Computed values

When monoclinic copper chromium selenophosphate (CuCrP<sub>2</sub>Se<sub>6</sub>) (#5) is calculated with HSE06, the electronic permittivity is 8.70, the refractive index is 2.95, the birefringence is 0.935, the reflectance below the gap is 0.244 and the electronic polarisability is 38.1 Å³ per formula unit.
We ran r2SCAN on orthorhombic AgPdRhO<sub>4</sub> (#74) and found that its static dielectric constant is 19.6.